Simulation summary

[GGA-PBEsol] zinc-blende boron monophosphide, Cr_B defect, defect charge of -1 (remark: from a small supercell, whose images affect the defect strongly): isotropic on-site force constant of Cr = 25.5 eV/Å²